| Formula | Case | Method | Remark | Result |
|---|---|---|---|---|
| reaction Si(SiH3)(OH)2-SiH3 + HF2⁻ (Si-Si cleavage, aqueous, Si cluster model) | 1 M etchant, 3 more waters treated explicitly, associative channel | PBE0-D3(BJ)/SMD//B3LYP-D4 | this method missed its lab check | maximum Gibbs energy rise from the reactants or any minimum to a later transition state at 25 °C 52.2 kJ mol⁻¹; lg(k/s⁻¹) per bond from Eyring theory at 25 °C and c(etchant) = 1 mol/L 3.6 |
| silicon nitride wet-etch step in which H2O cleaves the Si-N bond of the model cluster Si(NH2)2F-NHSiH3 in aqueous solution | associative pathway in pure water, 2 extra explicit H2O | PBE0-D3(BJ)/SMD//B3LYP-D4 | this method missed its lab check; ωB97M-V's Si-N barriers are far below those from measured etch rates | maximum Gibbs energy rise from the reactants or any minimum to a later transition state at 25 °C 59.1 kJ mol⁻¹; log10(k_Eyring/s⁻¹) per bond at 25 °C in pure water 2.4 |
| the aqueous cleavage of the Si-N bond of Si(OH)3-NHBH2 (a cluster model of SiBN) by HF | 3 further explicit waters, etchant at 1 mol/L, associative path | DLPNO-CCSD(T)/CBS//B3LYP-D4 plus ωB97M-V/SMD solvation | this method missed its lab check; ωB97M-V's Si-N barriers are far below those from measured etch rates | maximum Gibbs energy rise from the reactants or any minimum to a later transition state at 25 °C 77.2 kJ mol⁻¹; lg(k/s⁻¹) per bond from Eyring theory at 25 °C and c(etchant) = 1 mol/L -0.7 |
| oxidation of the Si–Si bond in the silicon cluster model SiH2(OH)-Si(SiH3)3 by HO2⁻ in aqueous solution | stepwise oxidation mechanism, 3 additional explicit waters, etchant concentration 1 mol/L | r2SCAN-D4/SMD//B3LYP-D4 | this method missed its lab check | maximum Gibbs energy rise from the reactants or any minimum to a later transition state at 25 °C 39.1 kJ mol⁻¹; lg(k/s⁻¹) per bond from Eyring theory at 25 °C and c(etchant) = 1 mol/L 5.9 |
| the aqueous cleavage of the Ge-H bond of GeH(GeH3)2-H (a cluster model of germanium) by F⁻ | no further explicit waters, etchant at 1 mol/L, direct path with no adduct | PBE0-D3(BJ)/SMD//B3LYP-D4 | this method missed its lab check; rough, as its top isn't a saddle; with so few waters the separated reactants lie too high, so the etchant seems too reactive; ωB97M-V's barriers for Ge and SiGe are far above those from measured etch rates | maximum Gibbs energy rise from the reactants or any minimum to a later transition state at 25 °C 120.6 kJ mol⁻¹; lg(k/s⁻¹) per bond from Eyring theory at 25 °C and c(etchant) = 1 mol/L -8.3 |
| Ge-H cleavage reaction between F⁻(aq) and the Ge(SiH3)(OH)2-H cluster model of SiGe | associative alternative to the lowest reaction path identified, at 1 M etchant with 3 more explicit waters | PBE0-D3(BJ)/SMD//B3LYP-D4 | this method missed its lab check; ωB97M-V's barriers for Ge and SiGe are far above those from measured etch rates | maximum Gibbs energy rise from the reactants or any minimum to a later transition state at 25 °C 132.6 kJ mol⁻¹ |
| aqueous cleavage of the Si-H bond of Si(SiH3)3-H (a cluster model of silicon) by OH⁻ with N(CH3)4⁺ | 3 additional explicit water molecules, 1 M preassociated etchant, associative pathway | ωB97M-V/SMD//B3LYP-D4 | this method missed its lab check | maximum Gibbs energy rise from the reactants or any minimum to a later transition state at 25 °C 74.9 kJ mol⁻¹; log10 of the Eyring rate constant per bond (s⁻¹) at 25 °C and 1 M preassociated etchant -0.3 |
| cleavage of the Al–Sb bond by aqueous OH⁻ in the Al(OH)2(H2O)-SbH2 cluster model of AlSb | microsolvated by 3 additional H2O, c(etchant) = 1 mol/L, bond hydrolysis | LC-ωPBE-D3(BJ)/SMD//B3LYP-D4 | this method missed its lab check; the metal has fewer neighbors than in many solids, so may react far more easily than its film; the metal may hold too few waters; ωB97M-V's barriers on metals are below measured ones | maximum Gibbs energy rise from the reactants or any minimum to a later transition state at 25 °C 9.9 kJ mol⁻¹; lg(k/s⁻¹) per bond from Eyring theory at 25 °C and c(etchant) = 1 mol/L 11.1 |
| the aqueous cleavage of the Ge-O bond of GeCl3-OGeH3 (a cluster model of GeO2) by HF | 3 further explicit waters, etchant at 1 mol/L, associative path | LC-ωPBE-D3(BJ)/SMD//B3LYP-D4 | this method missed its lab check | maximum Gibbs energy rise from the reactants or any minimum to a later transition state at 25 °C 47.9 kJ mol⁻¹; lg(k/s⁻¹) per bond from Eyring theory at 25 °C and c(etchant) = 1 mol/L 4.4 |
| the aqueous cleavage of the Si-N bond of SiF3-NHSiH3 (a cluster model of silicon nitride) by OH⁻ | 3 further explicit waters, etchant at 1 mol/L, an alternative to the lowest path found, associative path | ωB97M-V/C-PCM//B3LYP-D4 | this method missed its lab check; ωB97M-V's Si-N barriers are far below those from measured etch rates | maximum Gibbs energy rise from the reactants or any minimum to a later transition state at 25 °C 62.2 kJ mol⁻¹ |
| the aqueous oxidation of the Si-Si bond of Si(SiH3)2(OH)-SiH3 (a cluster model of silicon) by peracetic acid | 3 further explicit waters, etchant at 1 mol/L, multistep oxidation | ωB97M-V/SMD//B3LYP-D4 | this method missed its lab check | maximum Gibbs energy rise from the reactants or any minimum to a later transition state at 25 °C 87.3 kJ mol⁻¹; lg(k/s⁻¹) per bond from Eyring theory at 25 °C and c(etchant) = 1 mol/L -2.5; log10 k_Eyring (second order, per bond, k in L mol⁻¹ s⁻¹, dilute limit, 25 °C) -2.5 |
| Si–O bond rupture in the SiF3-OSi(NH2)3 cluster model of silicon oxynitride on reaction with H2O in aqueous medium | associative pathway in pure water, 3 extra explicit H2O | r2SCAN-D4/SMD//B3LYP-D4 | this method missed its lab check; a lower path may exist | maximum Gibbs energy rise from the reactants or any minimum to a later transition state at 25 °C 53.2 kJ mol⁻¹; log10(k_Eyring/s⁻¹) per bond at 25 °C in pure water 3.5 |
| aqueous cleavage of the Hf-O bond of Hf(OH)3-OTi(OH)3 (a cluster model of doped or mixed HfO2) by water | neat H₂O, hydrolytic route, 3 added explicit H₂O | LC-ωPBE-D3(BJ)/SMD//B3LYP-D4 | this method missed its lab check; the metal has fewer neighbors than in many solids, so may react far more easily than its film; the metal may hold too few waters; ωB97M-V's barriers on metals are below measured ones; forms with a further bridge, which can be much lower, were left out | maximum Gibbs energy rise from the reactants or any minimum to a later transition state at 25 °C 74.5 kJ mol⁻¹; log10(k_Eyring/s⁻¹) per bond at 25 °C in pure water -0.3 |
| Si–C cleavage reaction Si(OH)3–CH3 + 2 HF in water (cluster model of low-k OSG) | 3 further explicit waters, etchant at 1 mol/L, its parts already together, an alternative to the lowest path found, dissociative path | ωB97M-V/C-PCM//B3LYP-D4 | this method missed its lab check; rough, as a constrained structure stands in for a saddle | maximum Gibbs energy rise from the reactants or any minimum to a later transition state at 25 °C 176.2 kJ mol⁻¹ |
| the aqueous cleavage of the Si-N bond of Si(NH2)2-NH in the ring Si(NH2)2NH(SiH2NH) (a cluster model of silicon nitride) by HF with H3O⁺ | 3 further explicit waters, etchant at 1 mol/L, its parts already together, associative path | ωB97M-V/C-PCM//B3LYP-D4 | this method missed its lab check; ωB97M-V's Si-N barriers are far below those from measured etch rates | maximum Gibbs energy rise from the reactants or any minimum to a later transition state at 25 °C 17.6 kJ mol⁻¹; log10 of the Eyring rate constant per bond (s⁻¹) at 25 °C and 1 M preassociated etchant 9.7 |
| Si-Br bond cleavage in SiH(SiH3)2-Br (cluster model of halogen-etched Si) by aqueous OH⁻ | direct reaction in 1 M etchant without forming an adduct, 3 extra explicit solvent waters | LC-ωPBE-D3(BJ)/SMD//B3LYP-D4 | this method missed its lab check; rough, as its top isn't a saddle | maximum Gibbs energy rise from the reactants or any minimum to a later transition state at 25 °C 37.5 kJ mol⁻¹; lg(k/s⁻¹) per bond from Eyring theory at 25 °C and c(etchant) = 1 mol/L 6.2 |
| the aqueous cleavage of the Ge-O bond of Ge(GeH3)3-OGeH3 (a cluster model of germanium's native oxide) by OH⁻ | 3 further explicit waters, etchant at 1 mol/L, associative path | LC-ωPBE-D3(BJ)/SMD//B3LYP-D4 | this method missed its lab check; rough, as its top isn't a saddle | maximum Gibbs energy rise from the reactants or any minimum to a later transition state at 25 °C 38.3 kJ mol⁻¹; lg(k/s⁻¹) per bond from Eyring theory at 25 °C and c(etchant) = 1 mol/L 6.1 |
| aqueous cleavage of the Si-Ge bond of Si(OSiH3)2(GeH3)-GeH3 (a cluster model of SiGe under its native oxide) by F⁻ | 1 M etchant, 3 more waters treated explicitly, associative channel | LC-ωPBE-D3(BJ)/SMD//B3LYP-D4 | this method missed its lab check; rough, as its top isn't a saddle; ωB97M-V's barriers for Ge and SiGe are far above those from measured etch rates | maximum Gibbs energy rise from the reactants or any minimum to a later transition state at 25 °C 66.6 kJ mol⁻¹; lg(k/s⁻¹) per bond from Eyring theory at 25 °C and c(etchant) = 1 mol/L 1.1 |
| aqueous cleavage of the In-O bond of In(OH)2(H2O)-OZn(OH)(H2O)2 (a cluster model of an oxide of In, Ga, Zn or Sn, such as IGZO or ITO) by acid hydrolysis with H3O⁺ | microsolvated by 3 additional H2O, c(etchant) = 1 mol/L, bond hydrolysis | LC-ωPBE-D3(BJ)/SMD//B3LYP-D4 | this method missed its lab check; the metal has fewer neighbors than in many solids, so may react far more easily than its film; the metal may hold too few waters; ωB97M-V's barriers on metals are below measured ones; forms with a further bridge, which can be much lower, were left out | maximum Gibbs energy rise from the reactants or any minimum to a later transition state at 25 °C 49.1 kJ mol⁻¹; lg(k/s⁻¹) per bond from Eyring theory at 25 °C and c(etchant) = 1 mol/L 4.2 |
| the aqueous cleavage of the Si-Ge bond of Si(GeH3)(OH)2-GeH3 (a cluster model of SiGe) by NH2O⁻ | 3 further explicit waters, etchant at 1 mol/L, associative path | PBE0-D3(BJ)/SMD//B3LYP-D4 | this method missed its lab check; ωB97M-V's barriers for Ge and SiGe are far above those from measured etch rates | maximum Gibbs energy rise from the reactants or any minimum to a later transition state at 25 °C 44.7 kJ mol⁻¹; lg(k/s⁻¹) per bond from Eyring theory at 25 °C and c(etchant) = 1 mol/L 5.0 |
| the aqueous cleavage of the Si-Si bond of Si(OH)F-Si on an edge of a ten-atom cage cut from silicon and capped with H, as on a (100) face (a cluster model of silicon) by water | 3 further explicit waters, in pure water, an alternative to the lowest path found, associative path | ωB97M-V/C-PCM//B3LYP-D4 | this method missed its lab check | maximum Gibbs energy rise from the reactants or any minimum to a later transition state at 25 °C 84.9 kJ mol⁻¹ |
| the aqueous cleavage of the Ge-Si bond of Ge(GeH3)(SiH3)(OH)-SiH3 (a cluster model of SiGe) by HF | 3 further explicit waters, etchant at 1 mol/L, an alternative to the lowest path found, direct path with no adduct | LC-ωPBE-D3(BJ)/SMD//B3LYP-D4 | this method missed its lab check; ωB97M-V's barriers for Ge and SiGe are far above those from measured etch rates | maximum Gibbs energy rise from the reactants or any minimum to a later transition state at 25 °C 173.9 kJ mol⁻¹ |
| the aqueous cleavage of the Si-N bond of SiF-NH at a corner of the cage Si4(NH)6, whose other corners bear H (a cluster model of silicon nitride) by H3PO4 | 3 further explicit waters, etchant at 1 mol/L, associative path | ωB97M-V/C-PCM//B3LYP-D4 | this method missed its lab check; ωB97M-V's Si-N barriers are far below those from measured etch rates | maximum Gibbs energy rise from the reactants or any minimum to a later transition state at 25 °C 34.8 kJ mol⁻¹; lg(k/s⁻¹) per bond from Eyring theory at 25 °C and c(etchant) = 1 mol/L 6.7 |
| aqueous cleavage of the Si-Si bond of SiH-Si under the dimer of a nine-atom cage cut from Si(100) and capped with H (a cluster model of silicon) by water | +3 explicit H2O, pure H2O, associative, not the lowest path found | ωB97M-V/C-PCM//B3LYP-D4 | this method missed its lab check; the vibrations don't confirm a saddle | maximum Gibbs energy rise from the reactants or any minimum to a later transition state at 25 °C 146.6 kJ mol⁻¹ |
| Si–Cl bond scission in SiCl3-Cl by F⁻(aq) | 1 M etchant, 3 more waters treated explicitly, associative channel | PBE0-D3(BJ)/SMD//B3LYP-D4 | this method missed its lab check; rough, as its top isn't a saddle | maximum Gibbs energy rise from the reactants or any minimum to a later transition state at 25 °C 46.3 kJ mol⁻¹; lg(k/s⁻¹) per bond from Eyring theory at 25 °C and c(etchant) = 1 mol/L 4.7 |
| aqueous cleavage of the Si-C bond of Si(OH)3-CH2Cl (a cluster model of a low-k film, as made or after a plasma) by water | associative pathway in pure water, 3 extra explicit H2O | ωB97M-V/C-PCM//B3LYP-D4 | this method missed its lab check | maximum Gibbs energy rise from the reactants or any minimum to a later transition state at 25 °C 173.4 kJ mol⁻¹; log10(k_Eyring/s⁻¹) per bond at 25 °C in pure water -17.6 |
| aqueous-phase Si–Cl scission of SiH3-Cl by the HF2⁻ ion | 1 M etchant, 3 more waters treated explicitly, associative channel | r2SCAN-D4/SMD//B3LYP-D4 | this method missed its lab check; rough, as its top isn't a saddle | maximum Gibbs energy rise from the reactants or any minimum to a later transition state at 25 °C 23.5 kJ mol⁻¹; lg(k/s⁻¹) per bond from Eyring theory at 25 °C and c(etchant) = 1 mol/L 8.7 |
| the aqueous cleavage of the Si-H bond of SiH(SiH3)2-H (a cluster model of silicon) by OH⁻ | 4 further explicit waters, etchant at 1 mol/L, associative path | DLPNO-CCSD(T)/CBS//B3LYP-D4 plus ωB97M-V/SMD solvation | this method missed its lab check | maximum Gibbs energy rise from the reactants or any minimum to a later transition state at 25 °C 80.6 kJ mol⁻¹; lg(k/s⁻¹) per bond from Eyring theory at 25 °C and c(etchant) = 1 mol/L -1.3 |
| aqueous oxidation of the Si-Si bond of SiF-Si under the dimer of a nine-atom cage cut from Si(100) and capped with H (a cluster model of silicon) by H2O2 | stepwise oxidation mechanism, 3 additional explicit waters, etchant concentration 1 mol/L | LC-ωPBE-D3(BJ)/SMD//B3LYP-D4 | this method missed its lab check | maximum Gibbs energy rise from the reactants or any minimum to a later transition state at 25 °C 103.1 kJ mol⁻¹; lg(k/s⁻¹) per bond from Eyring theory at 25 °C and c(etchant) = 1 mol/L -5.3 |
| Si–O cleavage reaction Si(CH3)(OH)2–OSiH3 + 2 HF in water (cluster model of low-k OSG) | 3 extra explicit H2O, [preassociated etchant] = 1 M, associative alternative to the lowest-energy path found | LC-ωPBE-D3(BJ)/SMD//B3LYP-D4 | this method missed its lab check | maximum Gibbs energy rise from the reactants or any minimum to a later transition state at 25 °C 77.5 kJ mol⁻¹ |
| aqueous-phase silicon–germanium bond oxidation of Si(OSiH3)2(GeH3)-GeH3 (a model cluster for SiGe covered by its native oxide) with H2O2 as the oxidant | stepwise oxidation mechanism, 3 additional explicit waters, etchant concentration 1 mol/L | LC-ωPBE-D3(BJ)/SMD//B3LYP-D4 | this method missed its lab check; ωB97M-V's barriers for Ge and SiGe are far above those from measured etch rates | maximum Gibbs energy rise from the reactants or any minimum to a later transition state at 25 °C 119.6 kJ mol⁻¹; lg(k/s⁻¹) per bond from Eyring theory at 25 °C and c(etchant) = 1 mol/L -8.2 |
| Si–N bond-breaking reaction between HF and Si(NH2)F2-NHSiH3 (silicon nitride in the cluster approximation) under aqueous conditions | 1 M etchant, 3 more waters treated explicitly, associative channel | PBE0-D3(BJ)/SMD//B3LYP-D4 | this method missed its lab check; ωB97M-V's Si-N barriers are far below those from measured etch rates | maximum Gibbs energy rise from the reactants or any minimum to a later transition state at 25 °C 39.8 kJ mol⁻¹; lg(k/s⁻¹) per bond from Eyring theory at 25 °C and c(etchant) = 1 mol/L 5.8 |